DFT results

[PBEsol] polar Pca2₁ orthorhombic HfO2, (101)-oriented film, ε = 0% (biaxial), monodomain, x1 along the long cell axis, x3 along P referenced to fluorite (remark: not checked against measurements): effective thin-film piezoelectric coefficient d33,f (substrate-clamped, along the surface normal) = -3.40 pm/V